Task: estimate the r²SCAN result for PbBiSbTe (space group No. 160).
Answer: density 7.90 g/cm^3, energy relative to competing phases 34 meV per atom and cohesive energy of the solid 2.70 eV/atom

Q: What does r²SCAN give for CaY3O2N2 (space group P4/mmm)?
A: The density is 5.37 g/cm^3, the energy relative to competing phases is 54 meV per atom, the cohesive energy of the solid is 6.27 eV/atom and the electronic DOS g(E$_F$) is 0.15 per eV per atom.

Task: estimate the r²SCAN result for cubic Laves phase GdAl$_2$.
Answer: density 5.73 g/cm^3, energy relative to competing phases -101 meV per atom, cohesive energy of the solid 4.31 eV/atom and electronic DOS g(E$_F$) 0.36 per eV per atom
As measured, it has a density of 5.689 g/cm³ (X-ray density).

Task: estimate the r²SCAN result for Cs$_2$TlIBr$_2$ (space group No. 164).
Answer: density 4.42 g/cm^3, energy relative to competing phases 30 meV per atom and cohesive energy of the solid 2.80 eV/atom

Task: estimate the r²SCAN result for Sn$_2$GeOsS$_4$ (space group No. 1).
Answer: density 6.05 g/cm^3 and cohesive energy of the solid 4.15 eV/atom

Q: What does r²SCAN give for perovskite LiNiH$_3$?
A: The density is 3.44 g/cm^3, the energy relative to competing phases is -21 meV per atom, the cohesive energy of the solid is 2.93 eV/atom and the electronic DOS g(E$_F$) is 0.14 per eV per atom.

Q: What does r2SCAN+D4 give for TmOBr (space group No. 166)?
A: The density is 7.33 g/cm^3 and the energy relative to competing phases is -79 meV per atom.

Task: estimate the r²SCAN result for Hf6ON2 (space group P-31m).
Answer: density 13.46 g/cm^3, energy relative to competing phases 44 meV per atom, cohesive energy of the solid 7.14 eV/atom and electronic DOS g(E$_F$) 0.65 per eV per atom